Simulation summary

alpha-Al2O3 in R-3c, Cl on O's site next to Zr on Al's site, charge 0, spin 1, about C1 symmetry, nucleus: O with 3 Al at 1.82 to 1.95 Å and 1 Zr at 2.31 Å, 2.31 Å from the atom with the most spin / r2SCAN on HSE06 geometries (remark: the ground state is unsure; the sign means little, as η is near 1) / oxygen-17 quadrupole coupling constant (QCC) 2.64 MHz
monoclinic hafnium dioxide, Si_{Hf}-Sn_{Hf} associate, charge -1, spin 1/2, about C1 symmetry, nucleus: O with 1 Si at 1.67 Å and 2 Hf at 2.35 to 2.45 Å, 2.86 Å from the atom with the most spin / r2SCAN on HSE06 geometries (remark: this charge is never the stable one) / oxygen-17 quadrupole coupling constant (QCC) -5.20 MHz / site spin magnetisation (Voronoi-cell integration) 0.050 electrons
monoclinic ZrO2 in P21/c, Pd on Zr's site, charge -3, spin 1/2, about C1 symmetry, nucleus: O with 3 Zr at 2.12 to 2.17 Å and 1 Pd at 2.26 Å, 2.26 Å from the atom with the most spin / HSE (remark: the sign means little, as η is near 1) / oxygen-17 quadrupole coupling constant (QCC) 1.33 MHz / asymmetry parameter η 1
alpha-quartz silicon dioxide in P3_221, No. 154, Zr_{Si}-O_{i} associate, charge -1, spin 1/2, about C1 symmetry, nucleus: O with 1 Si at 1.68 Å and 1 Zr at 2.05 Å, part of the defect, 2.04 Å from the atom with the most spin / r2SCAN on HSE06 geometries / oxygen-17 quadrupole coupling constant (QCC) -4.73 MHz / site spin magnetisation (Voronoi-cell integration) 0.426 electrons
alpha-quartz GeO2 in P3121, vacancy of Ge next to interstitial H, charge 0, spin 1/2, about C1 symmetry, nucleus: O with 2 Ge at 1.74 to 1.75 Å, 2.9 Å from the atom with the most spin / r2SCAN on HSE06 geometries / oxygen-17 quadrupole coupling constant (QCC) -7.23 MHz / site spin magnetisation (Voronoi-cell integration) 0.019 electrons
cubic Y2O3 in Ia-3, interstitial O next to interstitial O, charge +1, spin 1/2, about C1 symmetry, nucleus: O with 4 Y at 2.21 to 2.33 Å, 2.88 Å from the atom with the most spin / r2SCAN on HSE06 geometries / oxygen-17 quadrupole coupling constant (QCC) -1.05 MHz / site spin magnetisation (Voronoi-cell integration) 0.028 electrons